Within DFT-LDA, a Pb_Al center in a sheet of aluminum chloride (AlCl3) (1 of 8 replaced) (remark: doubtful: the moment doesn't fit the electron count, so bands are partly filled on this k-mesh) is found to have a theoretical largest Eg near the Fermi energy of 4.063 eV and a theoretical gap between the highest occupied and lowest unoccupied levels of 0.000 eV. Within vdW-DF, Cs2VCl4Br2 (I4/mmm, no. 139) is found to have a DOS within ~0.4 eV of EF of 0.436 states/eV per atom, a spin polarisation in the vicinity of the Fermi level of 98.78 % and a maximum local spin moment of 1.113 Bohr magnetons. The (100) face of NaBaAgSnSe4 (I-4, no. 82) (7.4 Å slab) was studied in PET-MAD-S 1.6 (machine-learned potential), where its surface energy γ equals 0.3 J m⁻². A Br_Te center (next to 1 Mo and 2 Nb) in NbMo3Se6Te2 (P1, no. 1) (1 of 4 replaced) was studied in r²SCAN+D3(BJ), where its cell parameter a equals 3.371 Å, its unit-cell edge length b equals 5.841 Å, its lattice constant c equals 13.77 Å, its average bond length at the dopant site (3 nearest neighbors) equals 2.639 Å and its relative change in mean atomic volume equals -1.029 %. The (11-20) face of iron germanide (Fe5Ge) (P-3m1, no. 164) (6.0 Å slab) was studied in HSE, where its DOS within ~0.2 eV of EF equals 0.286 states/eV per atom, its spin polarisation in the vicinity of the Fermi level equals -13.16 % and its maximum local spin moment equals 3.068 Bohr magnetons. Within HISS, the (001) face of sodium vanadium fluoride (NaVF4) (P2_1/c, no. 14) (11.0 Å slab) is found to have a magnetization M of 0.3 μB per atom. The (10-10) face of Sr-Ni-Cu compound Sr2NiCu (P6_3/mmc, no. 194) (3.6 Å slab) was studied in HSEsol (remark: doubtful: it includes the strain energy of another functional's geometry), where its surface energy γ equals 0.8 J m⁻². Within r²SCAN, a two-dimensional (2D) nanosheet of magnesium vanadium bromide (Mg2VBr6) (C2/m, no. 12) (N = 2 layers) is found to have a magnetization M of 0.3 μB per atom. Au5Ag6Ga (Immm) was studied in MACE-MPA-0 (machine-learned potential), where its formation energy equals -0.1 eV atom⁻¹. the Ta-Nb-Mo compound Ta2NbMo3 (P4/mmm, no. 123) was studied in PET-OMat-S (machine-learned potential), where its cell volume per atom equals 17 Å³ per atom. The (110) face of Mg-Sc-Zn compound Mg2ScZn (P4mm, no. 99) (4.4 Å slab) was studied in HSEsol, where its work function equals 3.4 eV. A Co_Rh center in Hf3Rh2PdGaAl2 (Cm, no. 8) (1 of 6 replaced) was studied in optB88-vdW (remark: doubtful: it includes the strain energy of another functional's geometry), where its ΔE_sub equals 0.9 eV.